Calculated properties

monoclinic K3Ce(PO4)2 [No. 11] by r2SCAN+U → electrons per atom (filled shells, P 3p) 1.0, band centre from the valence band top (filled shells, P 3p) -6.93 eV, electrons per atom (filled shells, O 2p) 5.0, band centre from the valence band top (filled shells, O 2p) -4.59 eV
trigonal K3BiTa2O9 [No. 164] by DFT-r2SCAN → electrons per atom (filled shells, K 3p) 6.0, band centre from the valence band top (filled shells, K 3p) -11.15 eV, electrons per atom (filled shells, Bi 6s) 0.9, band centre from the valence band top (filled shells, Bi 6s) -9.26 eV, electrons per atom (filled shells, Bi 6p) 1.1, band centre from the valence band top (filled shells, Bi 6p) -4.69 eV
monoclinic SrPbGeS4 [No. 11] by r2SCAN+rVV10 → electrons per atom (filled shells, S 3p) 4.8, band centre from the valence band top (filled shells, S 3p) -1.92 eV
triclinic BaCeAg2Br8 [No. 2] by r2SCAN+rVV10 → electrons per atom (filled shells, Ag 4d) 9.9, band centre from the valence band top (filled shells, Ag 4d) -2.39 eV, electrons per atom (filled shells, Ba 5p) 6.0, band centre from the valence band top (filled shells, Ba 5p) -12.34 eV, electrons per atom (filled shells, Ce 5d) 2.0, electrons per atom (filled shells, Ce 4f) 1.0
Ni3PdN [Pm-3m] by DFT-r2SCAN → electrons per atom (filled shells, Ni 3d) 8.7, band centre from the Fermi level (filled shells, Ni 3d) -1.90 eV, electrons per atom (filled shells, Pd 4d) 9.4, band centre from the Fermi level (filled shells, Pd 4d) -2.68 eV, electrons per atom (filled shells, N 2p) 4.3, band centre from the Fermi level (filled shells, N 2p) -6.53 eV
hexagonal Ba3SbBO3 [No. 194] by r2SCAN+rVV10 → electrons per atom (filled shells, B 2p) 1.0, band centre from the valence band top (filled shells, B 2p) -5.65 eV, electrons per atom (filled shells, O 2p) 5.1, band centre from the valence band top (filled shells, O 2p) -4.12 eV
orthorhombic KNp2Se6 [No. 71] by r2SCAN+rVV10 → electrons per atom (filled shells, K 3p) 6.0, band centre from the Fermi level (filled shells, K 3p) -14.18 eV, electrons per atom (filled shells, Np 6d) 2.2, electrons per atom (filled shells, Np 5f) 4.1, band centre from the Fermi level (filled shells, Np 5f) -0.81 eV, electrons per atom (filled shells, Se 4p) 4.4
rhombohedral Li2PtAl2 [No. 166] by DFT-r2SCAN → electrons per atom (filled shells, Pt 5d) 9.1, band centre from the Fermi level (filled shells, Pt 5d) -4.01 eV, electrons per atom (filled shells, Al 3p) 2.5, band centre from the Fermi level (filled shells, Al 3p) -3.20 eV
Ce3Pd20Ge6 [Fm-3m] by DFT-r2SCAN → electrons per atom (filled shells, Ge 4s) 1.3, band centre from the Fermi level (filled shells, Ge 4s) -9.96 eV, electrons per atom (filled shells, Ge 4p) 2.8, band centre from the Fermi level (filled shells, Ge 4p) -4.16 eV
tetragonal TiTaWRh [No. 99] by DFT-r2SCAN → electrons per atom (filled shells, Rh 4d) 8.3, band centre from the Fermi level (filled shells, Rh 4d) -3.40 eV
monoclinic Co3SnTe5 [No. 10] by DFT-r2SCAN → electrons per atom (filled shells, Te 5s) 1.8, band centre from the Fermi level (filled shells, Te 5s) -12.11 eV, electrons per atom (filled shells, Te 5p) 4.2, band centre from the Fermi level (filled shells, Te 5p) -3.98 eV
rhombohedral Sr2Pd6AlP [No. 166] by DFT-r2SCAN → electrons per atom (filled shells, Pd 4d) 9.4, band centre from the Fermi level (filled shells, Pd 4d) -2.79 eV, electrons per atom (filled shells, Al 3p) 2.3, band centre from the Fermi level (filled shells, Al 3p) -2.55 eV, electrons per atom (filled shells, P 3p) 3.8, band centre from the Fermi level (filled shells, P 3p) -4.16 eV